monoclinic HfO2 (space group P21/c), Os on Hf's site, charge +2, spin 1, about C1 symmetry, nucleus: O with 1 Os at 2.01 Å and 3 Hf at 2.19 to 2.32 Å, 2.01 Å from the atom with the most spin | HSE06 | principal ¹⁷O hyperfine value (smallest in size): -2.96 MHz | principal ¹⁷O hyperfine value (middle in size): 4.46 MHz | principal ¹⁷O hyperfine value (largest in size): -11.7 MHz | core-polarization part of the isotropic ¹⁷O hyperfine coupling: 3.44 MHz
alpha-Al2O3, Cu_{i}–Mg_{Al} center, charge +1, spin 1/2, about C1 symmetry, nucleus: O with 3 Al at 1.87 to 2.08 Å, 1 Cu at 1.94 Å and 1 Mg at 2.08 Å, 1.94 Å from the atom with the most spin | HSE06 | principal ¹⁷O hyperfine value (smallest in size): -19.3 MHz | principal ¹⁷O hyperfine value (middle in size): -19.3 MHz | principal ¹⁷O hyperfine value (largest in size): -64.7 MHz | core-polarization part of the isotropic ¹⁷O hyperfine coupling: 11.6 MHz
ZrHfO4 (space group Pc, No. 7), N_{O}–Mg_{Hf} center, polar orthorhombic phase, Hf and Zr in alternate (001) planes, charge +2, spin 1/2, on the O site with 2 Hf and 1 Zr at a mean 2.11 Å, about C1 symmetry, nucleus: O with 2 Hf at 2.10 to 2.36 Å and 2 Zr at 2.22 Å, 3.64 Å from the atom with the most spin | HSE06 | principal ¹⁷O hyperfine value (smallest in size): -1.31 MHz | principal ¹⁷O hyperfine value (middle in size): -1.36 MHz | principal ¹⁷O hyperfine value (largest in size): -5.13 MHz | core-polarization part of the isotropic ¹⁷O hyperfine coupling: 0.87 MHz